Computed values

When Al3W2Ge in P1, #1 is calculated with r2SCAN meta-GGA (remark: metallic, and in good metals electrons carry most of the heat), the B/G is 1.76, the longitudinal sound velocity is 5.75 km/s, the sound velocity vT (shear mode) is 3.27 km/s, the average speed of sound is 3.63 km/s, the θ_Debye is 438 K and the κph,min is 1.1 W m-1 K-1.

When Ba2Ge2Te5 in Pna2_1, #33 is calculated with r2SCAN+rVV10, the centroid of the occupied Te 5s PDOS (E_VBM = 0) is -10.43 eV, the Te 5p electron count per atom (filled states) is 4.7 and the centroid of the occupied Te 5p PDOS (E_VBM = 0) is -1.87 eV.

When YO(NO3) in Pcca is calculated with r2SCAN+rVV10 shifted to the HSE06 gap, the refractive index in the long-wavelength limit is 1.84, the ion-clamped dielectric constant is 3.38, the refractive index at a wavelength of 589 nm is 1.87, the Δn(λ → ∞) is 0.143, the birefringence Δn at 589 nm is 0.158 and the Abbe's number is 38.

We ran r2SCAN meta-GGA on Fe2La3Si2N3 in I4/mmm, #139 and found that its d ln M/d ln V is 1.66 and its inverse volume compressibility is 134 GPa.

When CoV in Pm-3m, #221 is calculated with r2SCAN meta-GGA, the imaginary part of the dielectric constant due to interband transitions at 3 eV is 35 and the imaginary part of the dielectric constant due to interband transitions at 5 eV is 8.7.

When Ti2WPt in P4/mmm is calculated with r2SCAN meta-GGA, the width of the hyperbolic region is 0.00 eV and the avg. Im ε_inter for λ from 800 to 2500 nm is 42.

We ran r2SCAN meta-GGA on SnIn2Pt9 in P4/mmm, #123 and found that its imaginary part of the dielectric constant due to interband transitions at 0.5 eV is 20, its imaginary part of the dielectric constant due to interband transitions at 0.75 eV is 28, its imaginary part of the dielectric constant due to interband transitions at 1 eV is 33, its imaginary part of the dielectric constant due to interband transitions at 1.25 eV is 30, its imaginary part of the dielectric constant due to interband transitions at 1.5 eV is 36 and its imaginary part of the dielectric constant due to interband transitions at 2 eV is 42.

We ran r2SCAN meta-GGA on Mg11LaLi in C2/m, #12 and found that its size of the La NMR quadrupolar coupling CQ is 18.0 MHz and its position of the highest-frequency peak in the lanthanum NQR spectrum is 3.83 MHz.

When SrCu7Zn5 in Imm2 is calculated with r2SCAN meta-GGA, the R at λ = 450 nm is 61 %, the R at λ = 550 nm is 74 %, the R at λ = 633 nm is 79 % and the R at λ = 650 nm is 79 %.

We ran r2SCAN meta-GGA on Zn3RhBa2 in Fmmm, #69 and found that its G-modulus is 11.5 GPa, its Young's modulus (Y) is 31.2 GPa, its Poisson coefficient is 0.36, its D_calc is 5.92 g/cm³, its inverse volume compressibility is 36.1 GPa and its universal anisotropy index (5G_V/GR + KV/KR − 6) is 0.26.

We ran r2SCAN meta-GGA on ZrPa2Sr3N6 in C2/m, #12 and found that its (ρλ)_max (worst transport axis) is 28.2 ×10⁻¹⁶ Ω m².

Measurements on SrHfO3 (orthorhombic perovskite, Pnma) find a longitudinal speed of sound of 6118 m/s (ceramic, 298 K, 91% dense, ultrasonic pulse-echo), a transverse speed of sound of 3531 m/s (ceramic, 298 K, 91% dense, ultrasonic pulse-echo) and a Debye temperature of 490 K (ceramic, from elastic constants, 91% dense, ultrasonic pulse-echo). We ran r2SCAN meta-GGA on SrHfO3 in P4mm and found that its B/G is 1.76, its longitudinal sound velocity is 6.30 km/s, its sound velocity vT (shear mode) is 3.59 km/s, its average speed of sound is 3.99 km/s, its θ_Debye is 493 K and its κph,min is 1.3 W m-1 K-1.

When Ga6Ni6Mg in Immm, #71 is calculated with r2SCAN meta-GGA, the cell volume per atom is 13 Å^3/atom.

We ran r2SCAN meta-GGA on SnAuSr2 in P2_1/m, #11 and found that its Sr 4d projected DOS at the Fermi level (states/eV per Sr atom) is 0.43, its Au 5d projected DOS at the Fermi level (states/eV per Au atom) is 0.059, its Sn 5s projected DOS at the Fermi level (states/eV per Sn atom) is 0.025 and its Sn 5p projected DOS at the Fermi level (states/eV per Sn atom) is 0.85.

When ZnIr2Ni3 in P-1, #2 is calculated with r2SCAN meta-GGA, the formation enthalpy is 0.0 eV/atom.

We ran r2SCAN meta-GGA on GaSc2C in P6_3/mmc, #194 and found that its mean atoms-in-molecules (AIM) charge on Sc is 1.65 e, its mean atoms-in-molecules (AIM) charge on Ga is -1.08 e and its mean atoms-in-molecules (AIM) charge on C is -2.21 e.

When Ga7Ag2Ca3 in R-3m, #166 is calculated with r2SCAN meta-GGA, the imaginary part of the dielectric constant due to interband transitions at 0.5 eV is 85, the imaginary part of the dielectric constant due to interband transitions at 0.75 eV is 54, the imaginary part of the dielectric constant due to interband transitions at 1 eV is 42, the imaginary part of the dielectric constant due to interband transitions at 1.25 eV is 33, the imaginary part of the dielectric constant due to interband transitions at 1.5 eV is 25 and the imaginary part of the dielectric constant due to interband transitions at 2 eV is 18.

When ZrNb2 in I4/mmm is calculated with r2SCAN meta-GGA, the density of electronic states at εF is 1.36 per eV per atom.

When Na2TlPbCl6 in R3 is calculated with r2SCAN+rVV10, the electric field gradient (EFG) Vzz at thallium nuclei is 2.79 ×10²¹ V/m², the electric field gradient asymmetry η at the thallium nucleus is 0.01, the electric field gradient (EFG) Vzz at lead nuclei is 4.61 ×10²¹ V/m² and the electric field gradient asymmetry η at the lead nucleus is 0.07.

When Zn2CdCs2O4 in C2/m, #12 is calculated with r2SCAN shifted to the HSE06 gap, the E_onset (direct absorption, α = 1/μm) is 3.33 eV, the calculated blueshift of the absorption onset from the bandgap is 0.53 eV, the E_onset (direct absorption, α = 10/μm) is 4.17 eV, the direct optical absorption coefficient α at λ = 589 nm is 0.00 per μm and the photovoltaic efficiency limit of a 0.5 μm film from direct optical transitions is 2.1 %.

We ran r2SCAN meta-GGA on Na2MnN4H8 in P2_1/c, #14 and found that its me* is 0.46 m_e.

We ran r2SCAN+rVV10 on Mg2YbSb2 in P-3m1, #164 and found that its shortest Mg–Sb distance is 2.83 Å and its shortest Yb–Sb distance is 3.21 Å.

When Mn2Ti3WP6O24 in R3, #146 is calculated with r2SCAN+U, the energy above the convex hull is 15 meV/atom and the D_calc is 3.68 g/cm³.

When Zr2Co3Ge in R-3m is calculated with r2SCAN meta-GGA, the reflectance dip wavelength is 560 nm and the reflectivity at the dip wavelength is 55 %.

When BiNa2RbF6 in R3, #146 is calculated with r2SCAN meta-GGA, the shortest Bi–F distance is 2.20 Å, the shortest Na–F distance is 2.23 Å and the shortest Rb–F distance is 2.72 Å.

We ran HSE06 hybrid DFT on NiP2O6 in C2/c, #15 and found that its calculated band gap is 6.0 eV.

When Na2CsBSeS2 in Pmmn, #59 is calculated with r2SCAN with spin–orbit coupling, the VB spin splitting is 0.00 meV, the valence-band spin-splitting coefficient α is 0.00 eV Å, the conduction-band spin splitting is 0.00 meV and the conduction-band spin-splitting constant α is 0.00 eV Å.

When KPuO2(NO3)3 in C2/c is calculated with r2SCAN meta-GGA, the energy above the convex hull is 0.0 meV/atom, the energy of cohesion is 4.27 eV/atom, the D_calc is 3.70 g/cm³ and the ΔHf (incl. SOC) is -1.178 eV/atom.

We ran r2SCAN meta-GGA on Ba2Pt4AgSb3 in P-4m2 and found that its average Bader volume of Ba is 25.0 Å³, its average Bader volume of Pt is 25.1 Å³, its average Bader volume of Ag is 19.3 Å³ and its average Bader volume of Sb is 22.7 Å³.

When Al2Zr5C3 in R-3m, #166 is calculated with r2SCAN meta-GGA, the R at λ = 450 nm is 45 %, the R at λ = 550 nm is 42 %, the R at λ = 633 nm is 44 % and the R at λ = 650 nm is 45 %.

We ran r2SCAN meta-GGA on Ag3PdLa4 in Pmm2, #25 and found that its inverse volume compressibility is 53.1 GPa.

We ran r2SCAN meta-GGA on InAgSe2 in R-3m, #166 and found that its density of electronic states at εF is 0.15 per eV per atom.